At the level of a learned potential, amorphous Si16Sb8Se76 (remark: the network and its density may be an artifact of the potential) shows an average coordination number of 2.407.

According to r²SCAN+rVV10, amorphous Sb36Te64 (remark: a learned potential made the glass; the Young's modulus missed its lab check) has an average coordination number of 2.604 and a bond length (mean) of 2.883 Å.

According to r²SCAN+rVV10, amorphous Sb20Se67Te13 has an average coordination number of 2.295 and an energy of formation of -0.039 eV atom⁻¹.

According to r²SCAN, amorphous Cu56B22P22 (remark: a learned potential made the glass) has an average coordination number of 9.128 and a bond length (mean) of 2.378 Å.

According to a learned potential, amorphous Sb24Se76 (remark: the network and its density may be an artifact of the potential) has an average coordination number of 2.326.

At the level of a learned potential, amorphous Sb17Se83 (remark: the network and its density may be an artifact of the potential) shows an average coordination number of 2.210.

At the r²SCAN+rVV10 level, amorphous Sb19S81 shows an average coordination number of 2.190 and an energy of formation of -0.051 eV atom⁻¹.

At the r²SCAN+rVV10 level, amorphous Sb27In7Se66 shows an average coordination number of 2.625.

According to r²SCAN+rVV10, amorphous In17Sb9S74 has an average coordination number of 2.785.

At the r²SCAN+rVV10 level, amorphous Sb32S68 shows an average coordination number of 2.360 and an energy of formation of -0.150 eV atom⁻¹.